According to r²SCAN, a zinc-for-copper substitution (ZnCu) in rhombohedral InCu3O2 (R-3m) (site fraction 1/12) has an average DOS within approximately ±0.4 eV of the Fermi level of 0.162 states/eV per atom.